Na3Bi3ZrS8 (space group R-3m) by HSE06 => density 4.651 g/cm³, average nearest-neighbor distance 2.725 Å, lattice parameter a 7.956 Å, c 20.39 Å, average bond length from Na to its 6 closest atoms 2.925 Å
Y3Cu3PdGa4 (space group Imm2) by r2SCAN => density 7.028 g/cm³, average nearest-neighbor distance 2.648 Å, lattice parameter a 4.089 Å, cell length b 14.25 Å, c 6.835 Å, average bond length from Pd to its 6 closest atoms 2.782 Å
triclinic Li₂Si₃GeAs₆ (space group P1) by r2SCAN => density 3.925 g/cm³, average nearest-neighbor distance 2.358 Å, lattice parameter a 6.838 Å, cell length b 6.845 Å, c 6.940 Å, average bond length from Ge to its 4 closest atoms 2.447 Å
orthorhombic SrHfO₃ (space group Cmcm) by HSE06 => density 4.989 g/cm³, average nearest-neighbor distance 2.036 Å, lattice parameter a 5.923 Å, cell length b 12.34 Å, c 5.720 Å, average bond length from Sr to its 5 closest atoms 2.486 Å; vs experiment: SrHfO3 (perovskite): density = 7.74 g/cm³ (from unit-cell volume)
AlInV2O8 (space group C2/m) by r2SCAN => density 4.241 g/cm³, average nearest-neighbor distance 1.760 Å, lattice parameter a 8.279 Å, cell length b 5.598 Å, c 6.280 Å, lattice angle β of the conventional cell 90.11 °
Mg6Zr3Sc5 (space group Amm2) by r2SCAN => density 3.273 g/cm³, average nearest-neighbor distance 3.130 Å, lattice parameter a 4.578 Å, cell length b 4.598 Å, c 31.05 Å, average bond length from Zr to its 12 closest atoms 3.202 Å
trigonal ScInCr₂O₈ (space group P3̄m1) by HSE06 => density 3.241 g/cm³, average nearest-neighbor distance 1.772 Å, lattice parameter a 5.568 Å, c 7.476 Å, average bond length from Cr to its 4 closest atoms 1.629 Å
orthorhombic CsRb₃F₈ (space group Immm) by r2SCAN => density 3.874 g/cm³, average nearest-neighbor distance 2.214 Å, lattice parameter a 5.637 Å, cell length b 7.326 Å, c 11.23 Å, average bond length from Cs to its 2 closest atoms 2.663 Å
monoclinic Ti₆VMoC₆N₂ (space group Pm) by r2SCAN => density 5.643 g/cm³, average nearest-neighbor distance 2.124 Å, lattice parameter a 5.244 Å, cell length b 3.030 Å, c 10.05 Å, lattice angle β of the conventional cell 100.0 °
monoclinic In₂S₅ (space group C2/m) by r2SCAN+D3(BJ) => density 3.922 g/cm³, average nearest-neighbor distance 2.437 Å, lattice parameter a 12.13 Å, cell length b 3.704 Å, c 8.821 Å, lattice angle β of the conventional cell 123.6 °
triclinic AgZnPSO₃ (space group P1) by PBEsol => density 4.299 g/cm³, average nearest-neighbor distance 1.803 Å, lattice parameter a 5.034 Å, cell length b 5.107 Å, c 5.596 Å, average O nearest-neighbor distance 1.540 Å
monoclinic Li₄Nb₄SO₇ (space group Cm) by r2SCAN => density 5.435 g/cm³, average nearest-neighbor distance 2.101 Å, lattice parameter a 22.42 Å, cell length b 2.960 Å, c 5.115 Å, lattice angle β of the conventional cell 102.0 °